## wurtzite GaN, nitrogen-on-gallium antisite, charge +3, spin 1/2, about Cs symmetry, nucleus: Ga with 4 N at 1.94 to 1.96 Å, 4.73 Å from the atom with the most spin, mean of 2 alike
DFT-HSE06 results
remark: the isotropic part lacks core polarization
principal value of A(⁶⁹Ga) closest to zero: 0.08 MHz
⁶⁹Ga A-tensor eigenvalue of intermediate magnitude: 0.23 MHz
gallium-69 hyperfine parameter along the principal axis of strongest coupling: 6.73 MHz

## ZB GaAs, arsenic self-interstitial, charge 0, spin 1/2, about Cs symmetry, nucleus: Ga with 4 As at 2.35 to 2.50 Å, 2.35 Å from the atom with the most spin
DFT-HSE06 results
remark: the isotropic part lacks core polarization
principal value of A(⁶⁹Ga) closest to zero: -46.6 MHz
⁶⁹Ga A-tensor eigenvalue of intermediate magnitude: -47.2 MHz
gallium-69 hyperfine parameter along the principal axis of strongest coupling: -52.4 MHz

## monoclinic InGaZnO4 (space group P2/m, #10), zinc vacancy, Ga and Zn ordered in rows, charge +1, spin 1/2, about C1 symmetry, nucleus: Ga with 5 O at 1.86 to 2.07 Å, 2.88 Å from the atom with the most spin
DFT-HSE06 results
remark: the state is in doubt; the isotropic part lacks core polarization
principal value of A(⁶⁹Ga) closest to zero: -29.8 MHz
⁶⁹Ga A-tensor eigenvalue of intermediate magnitude: -31.0 MHz
gallium-69 hyperfine parameter along the principal axis of strongest coupling: -31.9 MHz

## β-Ga2O3 (space group C2/m, #12), gallium vacancy neighboring substitutional titanium on the gallium site, charge 0, spin 1, on the Ga site with 4 O at a mean 1.84 Å and the Ga site with 4 O at a mean 1.84 Å, about C2h symmetry, nucleus: Ga with 6 O at 1.92 to 2.08 Å, 1.98 Å from the atom with the most spin, mean of 4 alike
DFT-HSE06 results
remark: the isotropic part lacks core polarization
principal value of A(⁶⁹Ga) closest to zero: -42.3 MHz
⁶⁹Ga A-tensor eigenvalue of intermediate magnitude: -42.6 MHz
gallium-69 hyperfine parameter along the principal axis of strongest coupling: -43.1 MHz

## zinc blende GaP (space group F-43m, #216), phosphorus vacancy neighboring a gallium vacancy, charge -3, spin 1/2, about Cs symmetry, nucleus: Ga with 3 P at 2.42 to 2.53 Å and 1 Ga at 2.82 Å, 3.46 Å from the atom with the most spin, mean of 2 alike
DFT-HSE06 results
remark: the isotropic part lacks core polarization
principal value of A(⁶⁹Ga) closest to zero: 243 MHz
⁶⁹Ga A-tensor eigenvalue of intermediate magnitude: 253 MHz
gallium-69 hyperfine parameter along the principal axis of strongest coupling: 280 MHz